{"compound": "Cd4HgZnSe6", "space_group": "P3m1", "system": "neutral Cd-on-Hg antisite, 48-atom cell", "method": "DFT (r2SCAN)", "mean outward shift of the defect site's first shell of neighbours [Å]": -0.018, "largest shift of a host atom [Å]": 0.023}
{"compound": "Ba4Ca5", "space_group": "I4/mmm", "system": "neutral Ca vacancy (next to 6 Ba and 6 Ca), 27-atom cell", "method": "DFT (r2SCAN)", "mean outward shift of the defect site's first shell of neighbours [Å]": -0.018, "largest shift of a host atom [Å]": 0.286}
{"compound": "MoSi₃C₄", "space_group": "P1, triclinic", "system": "neutral C monovacancy (site 2 of 4), 32-atom supercell", "method": "DFT (r2SCAN)", "mean outward shift of the defect site's first shell of neighbours [Å]": -0.153}
{"compound": "YNbAsO", "space_group": "P4/nmm, tetragonal", "system": "neutral As monovacancy, 32-atom supercell", "method": "DFT (r2SCAN)", "mean outward shift of the defect site's first shell of neighbours [Å]": -0.041, "largest shift of a host atom [Å]": 0.062}
{"compound": "TiNbPdZn", "space_group": "P4mm, tetragonal", "system": "neutral Pd monovacancy, 32-atom supercell", "method": "DFT (r2SCAN)", "mean outward shift of the defect site's first shell of neighbours [Å]": -0.040, "largest shift of a host atom [Å]": 0.123}
{"compound": "FeRh₄AuGa₂", "space_group": "P4/mmm, tetragonal", "system": "neutral Au monovacancy, 32-atom supercell", "method": "DFT-PBEsol", "mean outward shift of the defect site's first shell of neighbours [Å]": -0.053, "largest shift of a host atom [Å]": 0.096}
{"compound": "Ga₅AlP₃Sb₃", "space_group": "Pmm2, orthorhombic", "system": "neutral Al on the P site (site 3 of 3), 24-atom supercell", "method": "DFT (r2SCAN)", "mean outward shift of the defect site's first shell of neighbours [Å]": 0.099, "largest shift of a host atom [Å]": 0.160}
{"compound": "ScCuIn", "space_group": "P6₃/mmc, hexagonal", "system": "neutral In monovacancy, 36-atom supercell", "method": "DFT (r2SCAN)", "mean outward shift of the defect site's first shell of neighbours [Å]": -0.022, "largest shift of a host atom [Å]": 0.285}
{"compound": "ordered Si₀.₅Ge₀.₂Sn₀.₃", "space_group": "Imm2, orthorhombic", "system": "neutral Ge monovacancy (next to 4 Sn), 30-atom supercell", "method": "DFT (r2SCAN)", "mean outward shift of the defect site's first shell of neighbours [Å]": -0.331, "largest shift of a host atom [Å]": 0.412}
{"compound": "MgNbOsGa", "space_group": "F-43m, cubic", "system": "neutral Os monovacancy, 32-atom supercell", "method": "DFT (r2SCAN)", "mean outward shift of the defect site's first shell of neighbours [Å]": -0.099, "largest shift of a host atom [Å]": 0.102}
{"compound": "Bi4S3Te3", "space_group": "Cm", "system": "neutral S-on-Te antisite (site 2 of 3), 30-atom cell", "method": "r²SCAN+D3(BJ)", "mean outward shift of the defect site's first shell of neighbours [Å]": -0.077, "largest shift of a host atom [Å]": 0.077}
{"compound": "ScHfRhZn", "space_group": "F-43m", "system": "neutral Rh vacancy, 32-atom cell", "method": "DFT (r2SCAN)", "mean outward shift of the defect site's first shell of neighbours [Å]": -0.038, "largest shift of a host atom [Å]": 0.062}
{"compound": "ordered Ga₀.₁₂₅Al₀.₈₇₅P", "space_group": "P-42m, tetragonal", "system": "neutral P monovacancy (next to 3 Al and 1 Ga), 64-atom supercell", "method": "hybrid DFT (HSE06)", "mean outward shift of the defect site's first shell of neighbours [Å]": -0.181, "largest shift of a host atom [Å]": 0.240}
{"compound": "BaSr2Cu", "space_group": "R3m", "system": "neutral Sr vacancy (site 2 of 2), 28-atom cell", "method": "DFT (r2SCAN)", "mean outward shift of the defect site's first shell of neighbours [Å]": -1.473, "largest shift of a host atom [Å]": 1.475}
{"compound": "Ti₄NbMo₃C₄", "space_group": "R3m, rhombohedral", "system": "neutral Nb on the Mo site, 24-atom supercell", "method": "DFT (r2SCAN)", "mean outward shift of the defect site's first shell of neighbours [Å]": 0.015, "largest shift of a host atom [Å]": 0.036}
{"compound": "TiSnSSe₃", "space_group": "P3m1, trigonal", "system": "neutral Se on the S site (next to 3 Ti), 36-atom supercell", "method": "r²SCAN+D3(BJ)", "mean outward shift of the defect site's first shell of neighbours [Å]": 0.059, "largest shift of a host atom [Å]": 0.063}
{"compound": "Hf₂ZrTiS₈", "space_group": "P3m1, trigonal", "system": "neutral S monovacancy (site 8 of 8), 36-atom supercell", "method": "r²SCAN+D3(BJ)", "mean outward shift of the defect site's first shell of neighbours [Å]": 0.307, "largest shift of a host atom [Å]": 0.322}
{"compound": "Mg₃Y₃CuZnAl", "space_group": "P-6, hexagonal", "system": "neutral Al on the Mg site, 27-atom supercell", "method": "DFT (r2SCAN)", "mean outward shift of the defect site's first shell of neighbours [Å]": -0.045, "largest shift of a host atom [Å]": 0.144}
{"compound": "AgMnO₂", "space_group": "C2/m, monoclinic", "system": "neutral Mn monovacancy, 36-atom supercell", "method": "DFT (r2SCAN)", "remark": "not the ground state", "mean outward shift of the defect site's first shell of neighbours [Å]": 0.205, "largest shift of a host atom [Å]": 0.427}
{"compound": "GaAl2P2As", "space_group": "Cm", "system": "neutral P vacancy (next to 2 Al and 2 Ga), 36-atom cell", "method": "DFT (r2SCAN)", "mean outward shift of the defect site's first shell of neighbours [Å]": -0.180, "largest shift of a host atom [Å]": 0.340}
{"compound": "Al₂S₂ClBr", "space_group": "Cm, monoclinic", "system": "neutral Br monovacancy, 36-atom supercell", "method": "HSE06+D3", "mean outward shift of the defect site's first shell of neighbours [Å]": -0.081, "largest shift of a host atom [Å]": 0.175}
{"compound": "lead tetragermanate", "space_group": "C2, monoclinic", "system": "neutral Ge monovacancy (site 1 of 3), 28-atom supercell", "method": "DFT (r2SCAN)", "mean outward shift of the defect site's first shell of neighbours [Å]": 0.197, "largest shift of a host atom [Å]": 0.626}
{"compound": "LaScFe2O6", "space_group": "R3", "system": "neutral La vacancy, 40-atom cell", "method": "DFT (r2SCAN)", "mean outward shift of the defect site's first shell of neighbours [Å]": 0.130, "largest shift of a host atom [Å]": 0.229}
{"compound": "LaPtNi₂", "space_group": "C2/m, monoclinic", "system": "neutral La monovacancy (20-fold site), 36-atom supercell", "method": "DFT (r2SCAN)", "mean outward shift of the defect site's first shell of neighbours [Å]": -0.125, "largest shift of a host atom [Å]": 1.570}